Simulation summary

[HSE06] Cu2InAlTe4 [I-42m], (100) face, film 15.2 angstroms in thickness: surface energy = 0.52 J/m²
[PBEsol] Ti5Co6Cu [Immm], (001) surface, 6.0 Å film: surface energy = 2.42 J/m²
[PBEsol] Cd3S2Se [P6_3mc], (10-10) face, film 10.9 angstroms in thickness: surface energy = 0.35 J/m²
[PET-OMat-S (machine-learned potential)] Mg2Rh6C [Fm-3m], (111) surface, 9.0 Å film: surface energy = 1.66 J/m²
[PBEsol] IrRh3 [Pmmm], (110) face, film 6.6 angstroms in thickness: surface energy = 2.50 J/m²
[MS1] MoZn3 [Pm-3m], (111) face, film 4.4 angstroms in thickness (remark: doubtful: it includes the strain energy of another functional's geometry): surface energy = 1.81 J/m²
[PBEsol] Ag4Zn5Al [P4/mmm], (110) face, film 3.9 angstroms in thickness: surface energy = 1.08 J/m²
[PBEsol] Sr3Pd2Sn3 [C2/m], (010) face, film 4.7 angstroms in thickness: surface energy = 0.95 J/m²
[HSEsol] ordered CaGa1.5Al0.5 [Cm], (010) face, film 4.5 angstroms in thickness (remark: doubtful: it includes the strain energy of another functional's geometry): surface energy = 1.03 J/m²
[PBEsol] Co2Ni3Cu2 [I4mm], (100) surface, 3.7 Å film: surface energy = 2.55 J/m²
[HISS] Ag6Cu [R-3m], (11-20) face, film 5.7 angstroms in thickness (remark: doubtful: it includes the strain energy of another functional's geometry): surface energy = 0.98 J/m²
[PET-MAD-S 1.6 (machine-learned potential)] TiPtAu [I4mm], (110) face, film 7.1 angstroms in thickness: surface energy = 1.48 J/m²